| crystal | space group | case | measured | theory | remark | result |
|---|---|---|---|---|---|---|
| Pb5Se4Te | R3m | - | - | DFT-r2SCAN | - | electron effective mass 0.39 m0 |
| ZnTiF6 | C2/m | - | - | DFT-HSE06 | - | calculated band gap 6.67 eV |
| TiCrRu6 | P4/mmm | - | - | DFT-HSE06 | - | calculated band gap 0.00 eV |
| La4Ga2N | I4/mmm | - | - | DFT-PBEsol | - | elastic stiffness c33 74.91 GPa; elastic stiffness c44 6.94 GPa; Poisson's ratio νH in the Hill approximation 0.371; polycrystalline longitudinal sound velocity 3.593 km s⁻¹; S-wave velocity of the polycrystalline material 1.628 km s⁻¹; Debye temperature from elastic constants 182.4 K |
| Si3Ge2Sn | I-4m2 | under uniaxial strain of -1.2% in the [001] direction | - | PET-OMat-S (machine-learned potential) | - | average volume per atom 23.6 Å³ per atom |
| InGa2AlSb4 | Amm2 | -1% biaxial strain in the (100) plane | - | DFT-PBEsol | - | calculated band gap 0.16 eV |
| Sc3Ru2Ir | P4/mmm | - | - | DFT-PBEsol | - | heat of formation -0.68 eV/atom |
| SrMgCu2As2 | P-3m1 | - | - | PET-OMat-S (machine-learned potential) | - | bulk modulus 65 GPa |
| Ti3TaN2 | Imm2 | - | - | DFT-PBEsol | without LO-TO splitting | highest Γ-point phonon frequency 667 cm-1 |
| Sr4TeSI2 | P2/m | - | - | DFT-r2SCAN | - | heat of formation -1.82 eV/atom |
| ScGe2 | Cmcm | +2% equibiaxial strain in (001) | - | HSE12s | without LO-TO splitting | highest Γ-point phonon frequency 272 cm-1 |
| Mg2Si2PSb2As | C2 | - | - | DFT-r2SCAN | - | mean As–neighbor distance (4 nearest neighbors) 2.536 Å; mean Sb–neighbor distance (4 nearest neighbors) 2.666 Å |
| LuGaAl2Se6 | R3m | - | - | r²SCAN+D3(BJ)-ATM | - | electron effective mass 0.21 m0 |
| Nb2GaC MAX phase | P63/mmc | -1.5% biaxial strain in the (0001) plane | - | HISS | - | average volume per atom 13.9 Å³ per atom |
| CuAl2-type FeGe2 | - | +0.8% equibiaxial strain in (110) | unstrained FeGe2 (I4/mcm): ordered moment 1 μB (for Fe, 4.2 K, approximate) | DFT-PBEsol | - | DOS within ~0.2 eV of EF 0.508 states/eV per atom; spin polarisation of the electronic states near the Fermi level -24.62 %; max. atomic spin moment ms 1.199 μB; E(ε) − E(0) 1.778 meV/atom; avg. in-plane stress (+ = tension) 2.522 GPa |
| CdHgSeS | Cc | - | - | DFT-r2SCAN | - | electron effective mass 0.05 m0 |